Calculated properties

- TiCoAgAl in I-4m2, tetragonal: HSE12s (remark: doubtful: it relaxed to a cell whose proportions differ from the given one's by over 8%) θ_D from the mean sound velocity 296.2 K
- Ba2AuN in R3m, rhombohedral: MACE-MPA-0 (machine-learned potential) θ_D from the mean sound velocity 155.5 K